First-principles data

An In atom (with a share of the trapped electrons; neighbours O at 2.10, 2.20, 2.27, 2.40 and 2.53 Å; nearest metal In at 3.00 Å; 1.9 Å from the defect) at an O vacancy (charge 0; the missing O was bonded to 3 In and 1 Ga; nearest metals In at 1.9 Å, In at 2.1 Å, In at 2.4 Å, Ga at 2.4 Å and Ga at 3.7 Å) in amorphous mixed oxide of indium, gallium and zinc in the atomic proportions 3:2:1 was studied in LAK on r²SCAN geometries (remark: such values missed their lab check, which had only other elements; a learned potential made the glass; it may ionize in a larger cell; the sign means little, as η is near 1), where its quadrupole coupling C_Q of ¹¹⁵In equals 332 MHz and its field-gradient asymmetry η equals 0.93.